According to SevenNet-0 (machine-learned potential), the (1 0 0) surface plane of Co3Ti in I4/mmm, No. 139 (5.3 Å thin film) has a specific surface energy of 2.17 J m⁻².
At the PBEsol level, the neutral Rh vacancy (V_Rh) in Pd3RhCa4 in P4/mmm, No. 123 (32-atom supercell, referenced to the pure elements) shows an energy of formation of 0.14 eV.
According to PBEsol, ScY4As5 in I4/m, No. 87 has a N(E) within ~0.4 eV of E_F of 0.133 states/eV per atom.
At the LDA level, the (11-20) surface plane of Bi2AgNi in P-3m1, No. 164 (12.9 Å thin film) shows a specific surface energy of 0.97 J m⁻².
At the HSE06 level, substitutional In on the Si site (In_Si) in Ru2PuSi2 in I4/mmm, No. 139 (substituted fraction x = 1/10) (remark: doubtful: it includes the strain energy of another functional's geometry) shows a substitution energy of 2.76 eV.
According to r2SCAN, GaAl3Rh4Li8 in P-43m, No. 215 (remark: doubtful: two programs disagree under PBEsol) has a refractive index at a wavelength of 193 nm of 1.163.
At the LDA level, substitutional Ta on the vanadium site (Ta_V) in IrV3Zr2 in R-3m, No. 166 (substituted fraction x = 1/12) shows a N(E) within ~0.4 eV of E_F of 0.908 states/eV per atom.
According to OFR2, ordered Ge0.375Sn0.625 in Fmm2, No. 42 has a N(E) within ~0.4 eV of E_F of 0.086 states/eV per atom.
At the optB88-vdW level, substitutional Ca on the Y site (Ca_Y) (next to 3 As and 3 Bi) in Y6As2SbBi3 in P-1, No. 2 (substituted fraction x = 1/18) (remark: doubtful: it includes the strain energy of another functional's geometry) shows a substitution energy of 0.43 eV.
At the LDA level, the (1 0 0) surface plane of In5Ti2Zr in I4/mmm, No. 139 (4.3 Å thin film) shows a N(E) within ~0.2 eV of E_F of 1.439 states/eV per atom.
At the rev-vdW-DF2 level, the (0001) surface of MnIr2Al4 in R-3m (20.1 Å film) shows a N(E) within ~0.2 eV of E_F of 0.439 states/eV per atom, an electron spin polarization in an energy window around E_F of -38.64 % and a maximum atom-resolved spin moment of 3.010 μ_B.
According to HSE06+D3(BJ), Cl substituting for Se (site 1 of 2) in 4Hb-TaSe2 in P63/mmc (1 in 24) has a N(E) within ~0.4 eV of E_F of 0.450 states/eV per atom.
According to HSE06, Bi substituting for Mg in NiAs-type MgTe in P63/mmc (1 in 24) has a calculated largest gap near E_F of 1.690 eV and a calculated electronic gap between occupied and empty levels of 0.000 eV. In the lab, undoped MgTe (phase not stated) shows a band gap of 3.5 eV (approximate value).
At the PBEsol+DMFT level, AlAg2Mn2S6 in C2/m, No. 12 shows a largest long-lived d-shell local moment in the paramagnetic state of 2.629 μ_B and an instantaneous d-shell moment (maximum over sites) of 2.936 μ_B.
At the optPBE-vdW level, the (1 1 0) surface plane of SnCoMn2 in F-43m, No. 216 (6.3 Å thin film) shows an E_vac − E_F of 4.56 eV.
At the r2SCAN level, InAlSe2 in I4/mcm shows an E_form of -0.85 eV per atom.
At the LAK level, NiPtHf2Si2 in R3m, No. 160 (remark: doubtful) shows a conduction-band effective mass of 0.89 m₀.
At the PBEsol level, a neutral Au-on-In antisite in Au4Cu3In in C2/m (32-atom cell) (remark: doubtful: it relaxed to a cell whose proportions differ from the given one's by over 8%) shows a N(E) within ~0.4 eV of E_F of 0.307 states/eV per atom.
At the r²SCAN-L level, Ir3Ge in I4/mcm, No. 140 shows a calculated E_gap of 0.00 eV.
At the WC level, Sn3AlAuAg11 in P4/mmm, No. 123 (remark: doubtful) shows a N(E) within ~0.4 eV of E_F of 0.280 states/eV per atom.
According to r2SCAN, AlFe2Ge in Pm-3m, No. 221 has a N(E) within ~0.4 eV of E_F of 0.867 states/eV per atom.
According to PBEsol, the (10-10) surface of Ti3Co2Ga3 in P-62m (22.8 Å film) has a calculated E_gap of 0.00 eV.
At the PBEsol level, HfGe in Cmcm, No. 63 shows a N(E) within ~0.2 eV of E_F of 0.313 states/eV per atom and an average band velocity magnitude at E_F of 4.681 10⁵ m/s.
According to HSE06, the (1 0 0) surface plane of Na2RbSbO4 in I-42m, No. 121 (5.9 Å thin film) has an ionization potential (IP) of 6.83 eV.
According to r²SCAN+SOC, Zn7BeTe8 in Amm2, No. 38 has an E_form of -0.54 eV per atom.
According to HSEsol, rhombohedral barium titanium oxide has a calculated largest gap near E_F of 3.859 eV and a calculated electronic gap between occupied and empty levels of 3.859 eV. When BaTiO3 (P4mm) is measured, the band gap is 3.05 eV (approximate value).
According to PBEsol, the neutral Pt vacancy (V_Pt) in PtCr2WN in P4/mmm, No. 123 (40-atom supercell, referenced to the pure elements) has an energy of formation of 2.75 eV.
According to HSE06, substitutional Bi on the Pt site (Bi_Pt) in platinum dinitride in Pa-3, No. 205 (substituted fraction x = 1/8) has a calculated largest gap near E_F of 0.831 eV, a calculated electronic gap between occupied and empty levels of 0.279 eV, a net spin magnetic moment per cell of 0.996 μ_B and a maximum atom-resolved spin moment of 0.101 μ_B.
According to HISS, substitutional Cu on the Au site (Cu_Au) (next to 11 Au and 1 Ir) in Au8Ir in I4/mmm, No. 139 (6.25% Cu substitution) has a N(E) within ~0.4 eV of E_F of 0.357 states/eV per atom.
At the r2SCAN level, WMo2CrC4 in Imm2 shows a volume of 9.9 Å^3/atom.
At the PBEsol level, GaNiCo2 in P4/mmm, No. 123 shows a D_calc of 9.258 g/cc, an average distance from each atom to its closest neighbor of 2.452 Å, an average bond length from Co to its 12 closest atoms of 2.501 Å and an average bond length from Ni to its 12 closest atoms of 2.501 Å.
At the HSE06 level, Ti2Sn in Cmcm shows a N(E) within ~0.2 eV of E_F of 0.804 states/eV per atom.